monoclinic indium orthotantalate was studied in B3LYP, where its calculated band gap equals 5.5 eV.